First-principles data

monoclinic hafnium dioxide (P21/c, #14), complex of Sn substituting for Hf and Zr substituting for Hf, net charge 0 e
functional: DFT (r2SCAN)
Bader charge of O (one atom 0.7 Å from the defect's centre): -1.29 e
Bader charge of O (one atom 2.3 Å from the defect's centre): -1.30 e
Bader charge of O (one atom 2.4 Å from the defect's centre, the lower in value of 2 sorts there): -1.36 e
Bader charge of O (one atom 2.4 Å from the defect's centre, the higher in value of 2 sorts there): -1.29 e
Bader charge of Hf (one atom 2.8 Å from the defect's centre): 2.65 e
Bader charge of O (one atom 2.9 Å from the defect's centre, the lower in value of 2 sorts there): -1.36 e

bare Au(100) following iodine adsorption, 0.7 × 10¹⁴ cm⁻² I added, reaction 1/2 I2(g) → I(surface), 1.34 nm² slab cell
functional: rev-vdW-DF2//r2SCAN+rVV10
remark: r2SCAN+rVV10 missed its lab check
mean reaction energy (from zero up to this coverage): -1.27 eV

carbon (Fd-3m, #227), Na at a substitutional site, charge 0, spin 3/2, about Td symmetry, nucleus: C with 3 C at 1.48 Å and 1 Na at 1.90 Å, with the most spin, mean of 4 alike
functional: r2SCAN on HSE06 geometries
net spin on the atom (in its Voronoi cell): 0.520 electrons

a-ZrO2 on a-Al2O3, O atom (bonded to 3 Zr at 2.04 to 2.30 Å; 1.7 Å from the defect's centre; 5.6 Å into the amorphous ZrO2 from the interface) at an O vacancy (charge +2; 5.6 Å into the amorphous ZrO2 from the interface) in a stack
functional: r2SCAN ΔSCF on HSE06 geometries
remark: atoms' shifts narrowly missed their lab check; one small model of the interface; includes a wider rearrangement of the stack
core-level O 1s binding-energy shift (relative to the mean line inside the amorphous ZrO2 without the defect): 0.26 eV

amorphous In-Ga-Zn oxide (In:Ga:Zn = 1:3:6), O atom (bonded to 4 Zn; 3.06 Å from the defect) at an O vacancy holding one H (charge -1; as H on metal; the missing O was bonded to 1 In, 1 Ga and 2 Zn; nearest metals Zn at 1.5 Å, Ga at 1.7 Å, Zn at 2.0 Å, In at 2.6 Å and Ga at 3.5 Å)
functional: HSE06 on r2SCAN geometries
remark: such values missed their lab check; a learned potential made the glass; metals trap two of the electrons, and in HSE06 such forms are almost never as stable as charge +1
quadrupole coupling C_Q of ¹⁷O: -0.85 MHz

Ga on Al's site near the interface of amorphous Al2O3 on amorphous InGaZnO4, 1.3 Å into the amorphous Al2O3 from interface 2, at a site bonded to 4 O
functional: hybrid DFT (HSE06)
remark: one site in one model
net spin moment (charge state 0): 0.00 μB
length of the Ga atom's shortest bond, to O (charge state 0): 1.794 Å
intrinsic atomic orbital (IAO) charge of the Ga atom (charge state 0): 1.11 e

Ge(111) with a monolayer of H (one on each outermost Ge atom), etch step (*Ge)GeHCl2 + HCl(g) → *GeH + GeHCl3(g) (HCl breaking the last Ge-Ge back bond), A_cell = 1.25 nm²
functional: r2SCAN+rVV10
remark: its k-points omit Γ, so the gap may be too wide
highest occupied level of the slab (before the step, relative to vacuum): -5.13 eV
lowest unoccupied level of the slab (before the step, relative to vacuum): -3.64 eV
highest occupied level of the slab (after the step, with any gaseous product gone, relative to vacuum): -4.69 eV

α-cristobalite SiO2(101) slab bearing 4.9 single silanols (≡Si-OH) per square nanometer of surface, band of the O-C stretch of CH3 bonded to O (mixed with the bend of CH bonded to two C and Hf; 2 modes per cell) at the reacting site after the step O-H* + Hf(MeCp)2Me(OMe) → O-Hf(MeCp)2(OMe)* + CH4, 1.6 nm² per periodic cell
functional: r2SCAN+rVV10
remark: the product may have lower forms
mean length of the stretching bonds: 1.420 Å
Cartesian force constant between the bond's two atoms (along the bond): 20.3 eV/Å²
share of the named motion in the band: 40 %

bare monoclinic ZrO2(-111), ordered monolayer of the phosphonic acid C7H9O3P (R-PO(OH)2 → RPO3H* + H*, R = benzyl, H* on a surface anion), 2.25 molecules per nm², 1 per cell
functional: rev-vdW-DF2
remark: not checked against measurements; protons moved, so the layer isn't quite the equation's product
reaction energy per molecule (from the uncoated surface and the gas, negative if favourable): -3.83 eV
reaction energy per area (from the uncoated surface and the gas, negative if favourable): -8.6 eV/nm²

bare (101) surface of anatase TiO2, F atom (bonded to Cl, and to Ti of the surface; one of 2 alike) of intact adsorbed ClF3, surface concentration Γ = 0.86 nm⁻²
functional: r2SCAN ΔSCF on r2SCAN+rVV10 geometries
remark: not checked against measurements; at best metastable, as a reacted form is lower; less sure, as electrons probably drifted into a level that the hole pulls down
core-level F 1s binding-energy shift (relative to F bonded to Cl in gaseous ClF3, F-Cl 1.71 Å): -1.83 eV
final-state (screening) part of the F 1s shift (relative to F bonded to Cl in gaseous ClF3, F-Cl 1.71 Å): -2.25 eV

cubic indium sesquioxide, complex of Hf substituting for In and the O self-interstitial, charge 0, spin 1/2, on the In site with 6 O at a mean 2.19 Å, about C1 symmetry, nucleus: In with 6 O at 2.12 to 2.27 Å, 2.58 Å from the atom with the most spin
functional: r2SCAN on HSE06 geometries
remark: this charge is never the stable one; the isotropic part lacks core polarization
isotropic ¹¹⁵In hyperfine coupling a: -82.7 MHz
axial ¹¹⁵In hyperfine coupling b (A∥ = a + 2b): 2.56 MHz

amorphous InGaZnO4 surface carrying 6.9 × 10¹⁴ OH/cm², band of the O-H stretch of hydrogen-bonded OH bonded to Ga (one mode per cell) at the reacting site after the step O-SnMe3* + H2O → O-SnMe2(OH)* + CH4 (earlier: SnMe4 binds at O-H and loses Me as CH4), 1.2 nm² per periodic cell
functional: rev-vdW-DF2
remark: not checked against measurements; one small patch, and a learned potential made the glass; the product may have lower forms
infrared intensity (per cell, field normal to the surface): 83 km/mol

amorphous In-Ga-Zn-O (In:Ga:Zn = 2:3:1), O atom (bonded to 2 In and 1 Ga; 3.72 Å from the defect) at interstitial H (charge -1; as H on metal; nearest metals Ga at 1.5 Å, Ga at 2.4 Å, Ga at 2.8 Å, Ga at 3.1 Å and Ga at 3.3 Å)
functional: DFT (r2SCAN)
remark: not checked against measurements; a learned potential made the glass; usually not the lowest form at this charge; includes a lasting rearrangement of the glass; without the cell's charged background, about 0.2 eV higher per unit of positive charge; with the core hole its sign may differ
initial-state O 1s binding-energy shift (relative to its element's mean in the defect-free film): 0.26 eV
initial-state O 1s binding-energy shift (relative to the same atom without the defect): 0.24 eV

layered hexagonal (held flat) AlN with Li on 12.5% of the cation sites and Hf on 25% of the cation sites, stress-free, one quasi-random Al30Hf12Li6N48 cell
functional: HSE06 on r2SCAN+rVV10 geometries
remark: this method missed its lab check
calculated band gap (counting any defect levels): 2.65 eV

isolated iridium adatom on the (111) surface of silver subjected to 3% tensile biaxial strain
functional: transition-state theory on RPBE with r2SCAN+rVV10's prefactor
remark: not checked against measurements; the search for paths was incomplete; a saddle lies slightly off the traced path; functionals disagree on its spin; only a scale, as the barrier is under 3 kT
rate per path of hopping in the easiest direction (100 °C): 1.5e+11 s⁻¹
rate per path of hopping in the easiest direction (250 °C): 3e+11 s⁻¹
rate per path of hopping in the easiest direction (400 °C): 4.4e+11 s⁻¹

CoSi2 (Fm-3m), Be migration by the vacancy mechanism, on Si's site, paired with a vacancy of Si
functional: DFT (r2SCAN)
remark: this method missed its lab check; an upper bound
activation energy of diffusion at a fixed vacancy concentration: 1.65 eV